| compound | space group | case | functional | net magnetic moment [μB/atom] |
|---|---|---|---|---|
| Gd₂SCl₄(001) surface | No. 15 | 10.3 Å thick film | DFT-PBEsol | 2.00 |
| Co₂Ni₇ | - | (112̄0) thin film, roughly 8 Å in thickness, corresponding to a {211} face of the cubic parent | DFT-PBEsol | 0.90 |